Simulation summary

When the (100) surface of CaPt2Ga2 (I4/mmm) (8.2 Å film) is calculated with PBEsol, the work function is 3.91 eV.